First-principles data

At the r2SCAN meta-GGA level, Th2Mn12P7 [P-6] shows a bulk modulus K of 95 GPa.
At the r2SCAN meta-GGA level, LiPd5Cu2 [I4/mmm] shows a bulk modulus K of 155 GPa.
According to r2SCAN+rVV10, Cu2CdSiTe3Se [Cm] has a bulk modulus K of 60 GPa.
At the r2SCAN+rVV10 level, Ag2ZnSnSeS3 [Cm] shows a bulk modulus K of 62 GPa.
At the r2SCAN meta-GGA level, Co3P [I-4] shows a bulk modulus K of 213 GPa.
At the r2SCAN+rVV10 level, IrCuAl2 [Cmme] shows a bulk modulus K of 196 GPa.
At the r2SCAN meta-GGA level, Heusler Ru2TiSn shows a bulk modulus K of 225 GPa.
At the r2SCAN meta-GGA level, CoTi2Se4 [C2/m] shows a bulk modulus K of 71 GPa.
At the r2SCAN+U level, MgSn(BO3)2 [R-3] shows a bulk modulus K of 154 GPa.
According to DFT (PBEsol), SrAg2 [Imma] has a bulk modulus K of 51 GPa.
According to r2SCAN meta-GGA, WCrB [Pnma] has a bulk modulus K of 336 GPa.
At the r2SCAN+U level, TiV2O4 [C2/m] shows a bulk modulus K of 157 GPa.